Calculated properties

formula  case  method  remark  result
reduced-density amorphous InGaZnO$_4$ (ρ = 4.75 g cm⁻³)  Zn atom (bonded to 4 O; 2.79 Å from the defect) at interstitial H (charge +1; as a hydroxyl; nearest metals Zn at 2.5 Å, In at 2.6 Å, Ga at 2.6 Å, Zn at 2.6 Å and Zn at 2.8 Å)  r²SCAN  such values missed their lab check; a learned potential made the glass; includes a lasting rearrangement of the glass; the sign means little, as η is near 1  ⁶⁷Zn quadrupolar coupling constant C_Q 34.8 MHz; asymmetry η$_Q$ of the quadrupole coupling tensor 0.96
amorphous In-Ga-Zn oxide (In:Ga:Zn = 1:1:2)  Zn atom (bonded to 4 O; to 5 O without the defect; 3.25 Å from the defect) at interstitial H (charge -1; as H on metal; nearest metals Ga at 1.7 Å, In at 1.9 Å, Zn at 2.7 Å, In at 3.1 Å and Zn at 3.2 Å)  LAK on r2SCAN geometries  such values missed their lab check; a learned potential made the glass; usually not the lowest form at this charge  ⁶⁷Zn quadrupolar coupling constant C_Q -22.5 MHz
In-Zn-O in the amorphous phase (In:Zn at. ratio 1:3)  Zn atom (bonded to 4 O; 3.59 Å from the defect) at an O vacancy (charge +2; the missing O was bonded to 4 Zn; nearest metals Zn at 2.4 Å, Zn at 2.5 Å, Zn at 2.6 Å, Zn at 2.6 Å and Zn at 3.3 Å)  HSE06 on r2SCAN geometries  such values missed their lab check; a learned potential made the glass; includes a lasting rearrangement of the glass  ⁶⁷Zn quadrupolar coupling constant C_Q -28.0 MHz
amorphous In-Ga-Zn oxide (In:Ga:Zn = 1:1:4)  Zn atom (bonded to 4 O at 1.87 to 2.04 Å), defect-free, quenched sample 3  r²SCAN  such values missed their lab check; a learned potential made the glass; the sign means little, as η is near 1  ⁶⁷Zn quadrupolar coupling constant C_Q -19.8 MHz; asymmetry η$_Q$ of the quadrupole coupling tensor 0.99